Task: estimate the DFT-PBEsol result for Re at the Σ5 (310)[001] symmetric tilt grain boundary in bcc W (one solute atom per 0.79 nm²) (remark: the same calculation in r2SCAN missed its lab check).
Answer: min E_seg vs. substitutional solute in bulk W (E_seg < 0: segregation favored) -0.39 eV